InZn₂Ba₄ (space group No. 166), (101̄1) facet, 9.8 Å thick film
functional: r2SCAN
workfunction: 2.2 eV